Computed values

Q: What does r2SCAN meta-GGA give for W$_2$Mo$_2$RuRhCo$_{10}$ (space group Imm2) (remark: doubtful: it includes the strain energy of another functional's geometry)?
A: The mixing enthalpy with respect to Amm2 WMoRhCo$_5$ and Amm2 WMoRuCo$_5$ is -16.42 meV per atom.